First-principles data

SrCa2Zn4 intermetallic (No. 71) was studied in r2SCAN, where its ΔE_f equals -0.24 eV atom⁻¹.